Simulation summary

VASP (PBEsol), unrelaxed predicts that Al3Sc with 3% Li for Sc has an antiphase boundary energy on the slip plane of 655 mJ/m², an APB energy on the cross-slip plane of 536 mJ/m² and a lattice parameter change on solute addition of -0.117 %.

r2SCAN predicts that RbBr2F in P4/nmm has a crystallographic density D_x of 3.63 g cm⁻³ and a decomposition energy ΔE_d (compound minus competing phases) of 21 meV per atom.

r2SCAN+rVV10 predicts that Nb3Sn8 in C2/c (NM calculation) has an E_f of -0.1 eV per atom.

r2SCAN+rVV10 gives the (001) PbSb2F14 surface in P-1 a semilocal IP of 10.63 eV and an EA (semi-local DFT) of 7.70 eV.

r2SCAN gives ReAlSi in P4/mmm a volume of 13 Å³/atom.

r2SCAN gives PrPO4 in P21/c a crystallographic density D_x of 5.21 g cm⁻³ and a decomposition energy ΔE_d (compound minus competing phases) of -238 meV per atom.

r2SCAN predicts that RhIrGa2 in Fm-3m has a net magnetization of 0.0 Bohr magnetons per atom.

VASP (HSE06 on PBE+U geometries) predicts that the Ca center in AlN has a defect energy level relative to the valence band maximum of 1.243 eV, an E_b (hole capture) of 0.254 eV and a DLTS peak temperature T_m of 605 K.

HSE06 gives Cs2Sn2Se3 in I213 a calculated smallest direct gap of 1.43 eV.

r2SCAN+D4 predicts that ZrBrCl in P-3m1 has an energy of exfoliation of 11.6 meV/Å^2.

RPBE adsorption energies and vibrations in a desorption rate by detailed balance predicts that the palladium (111) facet at a temperature of 200 °C and a strain of −2% has a temperature at which desorption occurs of 478 K.

r2SCAN predicts that Zn2ScNbN4 in Pm has a net magnetization of 0.0 Bohr magnetons per atom.

VASP (PBEsol with hybrid band edges) predicts that a crystal of GaAs with beryllium doping of 10^17.2 per cm³, thermally annealed at 450 °C following 625 °C growth at anion share 0.5 under hydrogen at 10^−1 bar has a log₁₀ of the hole density in cm⁻³ of 17.17, a common logarithm of the compensating charge per cubic centimetre of 12.52 and a supersaturation (μ − μ_sat) of -0.871 eV.

VASP (PBEsol with hybrid band edges) predicts that SnSe (dopant: Na, doping density: 10^19.2/cm³, growth: 670 °C at anion share 1) has a log₁₀ of the hole density in cm⁻³ of 19.72, an acceptor binding energy of 0.00163 eV, a common logarithm of the compensating charge per cubic centimetre of 15.76 and a supersaturation (μ − μ_sat) of -0.396 eV.

HSE (33% exact exchange) defect energies in mass action gives Zn-doped (10^17 cm⁻³) GaP alloyed with 45% GaAs and grown at 1000 °C with an anion share of 0.55 a log₁₀ of the hole density in cm⁻³ of 16.97, a common logarithm of the compensating charge per cubic centimetre of 12.61, a common logarithm of the solubility per cubic centimeter of 19.92 and a supersaturation (μ − μ_sat) of -1.37 eV.

r2SCAN gives the (0001) Na2IrB surface in P-3m1 a surface energy per unit area of 1.1 J/m2.

VASP (PBE) predicts that 0.5 µm of GaAs, doped to 1e15 cm⁻³ has a BV of 13.7 V, a base-10 logarithm of the tunnel current density at breakdown of 3.33 A/cm², an electron drift velocity at the breakdown field of 0.553 10⁷ cm/s and an E(α_p = 10⁴ cm⁻¹) of 0.215 MV/cm.

HSE06 predicts that Ca2BiBr in R-3m has a calculated smallest direct gap of 1.08 eV.

the learned potential PET-MAD (on structures that it relaxed and DFT didn't) predicts that Rb2ThH6 in P-62m (ion: H, by: vacancy) has a vacancy-mediated H migration barrier (MLIP) of 0.46 eV and an activation energy for hydrogen migration in all three dimensions by the vacancy mechanism, from a machine-learned interatomic potential of 0.70 eV.

VASP (PBEsol with hybrid band edges) gives WS2 (dopant: Nb, doping density: 10^20.46/cm³, growth: 1100 °C at anion share 1) a log₁₀ of the hole density in cm⁻³ of 20.46 and a supersaturation (μ − μ_sat) of 0.0267 eV.

r2SCAN predicts that NaLiWO4 in P4122 has a hole self-trapping energy of 0.81 eV and a depth of the hole polaron level of 2.17 eV.

Our DFT code (PBEsol) predicts that 42 nm of Si with 4×10²⁰ cm⁻³ As on 1×10¹⁸ cm⁻³ B, after 0.002 s at 1250 °C with 4 times the interstitials has a R_s of 132 Ω/sq and an electrically active impurity concentration at the surface of 26.3 10¹⁹ cm⁻³.

VASP (PBE+U) gives the Zn center in Al5Ga31N36 an E_b (hole capture) of 0.0528 eV and a photoluminescence (PL) transition energy of 2.57 eV.

r2SCAN gives Mn3Fe6Ga3Ge2 in P-6m2 a maximum local magnetic moment of 3.39 Bohr magnetons, a magnetization of 1.45 T, a Fermi-level spin polarization magnitude of 10 % and a magnetic energy difference ΔE = E_other − E_FM (lowest-energy other order) of 8 meV per magnetic atom.